orthorhombic Ti2VB2 (Immm); r²SCAN; Ti 3d PDOS at EF (states/eV/Ti atom): 0.83; V 3d PDOS at EF (states/eV/V atom): 0.85; B 2p PDOS at EF (states/eV/B atom): 0.10
tetragonal Mg5Pt4Cu (P4/mmm); r²SCAN; Pt 5d PDOS at EF (states/eV/Pt atom): 0.12; Cu 3d PDOS at EF (states/eV/Cu atom): 0.055